Computed values

Crystal  Symmetry  Case  Method  Remark  Result
a-SiO$_{2}$ surface at a coverage of 4.1 OH/nm²  -  band of the antisymmetric deformation of CH3 bonded to Si (6 modes per cell) at the reacting site after the step O-H* + SiMe3(OEt) → O-SiMe3* + EtOH, cell area 1.5 nm²  r²SCAN+rVV10  such values missed their lab check in r2SCAN+rVV10; one small patch, and a learned potential made the glass; the product may have lower forms  harmonic wavenumber (intensity-weighted mean) 1449 cm-1; harmonic wavenumber with D in place of H 1045 cm-1
amorphous In-Ga-O with In:Ga = 3:1  -  O atom (bonded to 3 In; 2.96 Å from the defect) at an O vacancy holding one H (charge -1; as H on metal; the missing O was bonded to 3 In and 1 Ga; nearest metals Ga at 1.3 Å, In at 1.7 Å, In at 2.6 Å, In at 2.6 Å and In at 3.7 Å)  r2SCAN  such values missed their lab check; a learned potential made the glass; metals trap two of the electrons, and in HSE06 such forms are almost never as stable as charge +1  quadrupole coupling C_Q of ¹⁷O 4.77 MHz; field-gradient asymmetry η 0.25
pristine Pt(111)  -  inhibitor layer of acetylacetone (enol) (bound by Hacac → C5H7O2* + ½ H2), 1.67 nm² supercell  optB88-vdW//r²SCAN+rVV10  r2SCAN+rVV10 missed its lab check on layers' densities and losses; the first product reacted further  saturation coverage (until sites run out or further molecules gain over 0.9 eV less than the first) 3.0 molecules per nm²
gaseous SiOCl(OH)  -  name: chloro(hydroxo)oxosilicon  ωB97X-D3(BJ)  -  shortest Si-O distance (center to ligand) 1.508 Å; longest Si-O distance (center to ligand) 1.615 Å; Si-Cl distance 2.001 Å; smallest Cl-Si-O angle 106 degrees; largest Cl-Si-O angle 127 degrees; O-Si-O angle 128 degrees
TiN  Fm-3m  (3 -1 1) surface, unreconstructed, vicinal to (100), second lowest-energy edge termination in PBEsol at midway chemical potentials, whose least coordinated atom is Ti with 3 neighbours, with 0.5 fewer N atoms per period than the crystal and its terraces would have  LDA on rescaled PBEsol geometries  not checked against measurements  surface energy (chemical potentials midway between the pure elements' limits) 3.26 J/m²
hydroxylated monoclinic HfO2(-111), with 2.3 terminal OH and 2.3 bridging OH per nm²  -  Hf atom (in C3H9HfO3; bonded to 3 O, and to 2 O of the surface) of the adsorbed product of the step O-H* + Hf(OMe)4 → O-Hf(OMe)3* + MeOH, coverage 0.76 per nm²  r²SCAN ΔSCF on r²SCAN+rVV10 geometries  its lab check passed, but had no case like this; its calibration, in a metal, may not carry over; the product may have lower forms; less sure for a transition metal in a compound  core-level Hf 4f7/2 binding energy (from the vacuum level of the adsorbate-free surface, calibrated to one measured line) 21.32 eV
freestanding anatase (I41/amd) TiO$_{2}$ (110) slab with 18 cation layers  -  unpassivated  one-shot HSE06 on r²SCAN+rVV10 orbitals and geometries  this method missed its lab check; the k-mesh can miss a band edge  ionisation energy (from the bulk band edge, mean of both faces) 8.00 eV
O vacancy in amorphous In–Ga–Zn–O with a cation ratio In:Ga:Zn of 2:3:1  -  mean over samples, Fermi level at the conduction band minimum, against ½O$_{2}$  DD-PBE0  a learned potential made the glass; not checked against measurements  formation energy at the most stable site (charge +2) 2.98 eV; formation energy at the most stable site (charge 0) 2.51 eV
elementary step SiH$_{2}$Cl* + * → SiHCl* + H* on tetragonal WSi$_{2}$(112) with Si termination  -  -  optB88-vdW//rev-vdW-DF2  not checked against measurements  reaction energy (each species adsorbed separately) -0.33 eV
aqueous conversion of [WO(OH)5]²⁻ (octahedral, doublet) to [WO2(OH)3]²⁻ (trigonal bipyramidal, doublet)  -  balanced with H2O(l)  r²SCAN-D4/SMD//B3LYP-D4 with no outer waters  not checked against measurements  standard Gibbs energy change at 25 °C 13.3 kJ/mol
α-Al2O3  R-3c  Bi on Al's site, neutral, averaged over directions  r²SCAN + T-matrix and Boltzmann transport  this method missed its lab check; may not be converged in the phonon mesh  threshold defect concentration (lowering the lattice thermal conductivity at 300 K by 10%) 1.1e+19 cm⁻³; threshold defect concentration (lowering the lattice thermal conductivity at 300 K by 50%) 1.9e+20 cm⁻³
amorphous In-Ga-Zn oxide (In:Ga:Zn = 2:2:1)  -  O atom (bonded to 4 In; 3.46 Å from the defect) at interstitial H (charge -1; as a hydroxyl; nearest metals Ga at 2.7 Å, In at 2.7 Å, In at 2.8 Å, In at 2.9 Å and In at 3.1 Å)  r2SCAN  not checked against measurements; a learned potential made the glass; metals trap two of the electrons, and in HSE06 such forms are almost never as stable as charge +1; without the cell's charged background, about 0.2 eV higher per unit of positive charge; with the core hole its sign may differ  initial-state O 1s binding-energy shift (relative to its element's mean in the defect-free film) -0.28 eV; initial-state O 1s binding-energy shift (relative to the same atom without the defect) -0.26 eV
gas-phase dissociative ionization e⁻ + P(NMe2)2 → P(NMe2) + NMe2⁺ + 2 e⁻  -  -  ωB97M-V//ωB97X-D3(BJ)  not checked against measurements; a ground state's spin is unsure; the ion is taken intact, though it has a lower isomer  thermochemical threshold energy at 0 K 11.54 eV
gaseous [Zn(acac)2]2  -  acac: acetylacetonato  PBE0-D3(BJ)  -  Zn-O distance (centre to ligand) 1.941 Å; intrinsic atomic orbital charge on the central Zn 1.53 e; Bader charge on the central Zn 1.39 e; distance between the two central atoms 3.609 Å
gaseous GaMe2(nBu)  -  name: butyldimethylgallium  ωB97M-V//ωB97X-D3(BJ)  the ion is at best metastable  root-mean-square radius of the extra electron's orbital in the relaxed anion 2.4 Å
*CH$_{3}$C(CH)OH → *CH$_{3}$C(CH)O + *H on NiSi$_{2}$(111) (Si-terminated)  -  -  harmonic transition-state theory on RPBE//rev-vdW-DF2  -  log10 of the forward rate constant in s⁻¹ (200 °C) 3.3; log10 of the forward rate constant in s⁻¹ (300 °C) 4.8; log10 of the forward rate constant in s⁻¹ (400 °C) 5.9; log10 of the backward rate constant in s⁻¹ (300 °C, per site at unit coverages) 0.1
Tc + Hg system (two neutral atoms in free space)  -  state: lowest found, ratio: interaction energy / unscreened nuclear repulsion energy  scalar-relativistic r²SCAN  not checked against measurements  screening function (0.4 Å apart) 0.0631; screening function (0.45 Å apart) 0.0495; screening function (0.5 Å apart) 0.0392; screening function (0.6 Å apart) 0.0259; screening function (0.7 Å apart) 0.0175; screening function (0.8 Å apart) 0.0118
InP  F$\bar{4}$3m, No. 216  under (001)[110] shear, all other stress components relaxed  r2SCAN  -  shear modulus (at small strain) 46 GPa
reaction HfH$_{2}$Cl$_{2}$⁺(g, rearranged) → HfHCl$_{2}$⁺(g) + H(g)  -  -  ωB97M-V//ωB97X-D3(BJ)  not checked against measurements  dissociation energy at 0 K 1.69 eV
gas-phase bond fission of OsCl$_{3}$ yielding OsCl$_{2}$ + Cl  -  -  B2GP-PLYP-D3(BJ)//ωB97X-D3(BJ)  not checked against measurements  bond dissociation energy at 0 K 3.12 eV
(Zn, Ti)-codoped w-Al$_{0.67}$Sc$_{0.33}$N with Zn on 4.17% and Ti on 4.17% of cation sites  -  σ = 0, Al$_{28}$Sc$_{16}$Ti$_{2}$Zn$_{2}$N$_{48}$ SQS (one configuration), homogeneous P reversal, wurtzite → h-BN-like → inverted wurtzite  LDA  not checked against measurements  energy of the reversed state relative to the start, with the dopants left in place 6.9 meV per formula unit; spontaneous polarization (half the charge switched along c) 104.6 μC/cm²
PTa  I4$_{1}$md, No. 109  free-standing 1.16 nm thick (100) film, 7-atomic-layer-thick film  r2SCAN  magnetic here, unlike the bulk, perhaps spuriously  relaxed interlayer spacing (layers 1 and 2 from the top) 1.585 Å; relaxed interlayer spacing (layers 2 and 3 from the top) 1.692 Å; relaxed interlayer spacing (layers 3 and 4 from the top) 1.667 Å
a-In$_{2}$O$_{3}$ with interstitial Cl  -  at a site where it rests at charge -1 as a chloride ion, with Cl bonded to In at 2.67 Å, In at 2.73 Å, In at 2.75 Å, In at 2.77 Å, In at 2.90 Å, Fermi level at the conduction band minimum, against ½Cl2  HSE06 (relaxed in HSE06)  a learned potential made the glass; not checked against measurements; one site in one model  formation energy (charge -1) -0.06 eV
a free-standing (110) film of 6 cation layers cut from tetragonal (P42/nmc) Hf0.5Zr0.5O2  -  indexed on a 3.6 × 3.6 × 5.2 Å cell, Hf and Zr in alternate planes, at -3% biaxial strain, bare  r²SCAN+rVV10  not checked against measurements; it may have no barrier to the lower form; only metastable  surface stress along the cell's 4.91 Å edge (positive if tensile) 5.56 N/m; surface stress perpendicular to the cell's 4.91 Å edge (positive if tensile) 6.53 N/m; magnitude of the shear surface stress along the cell's 4.91 Å edge 0.04 N/m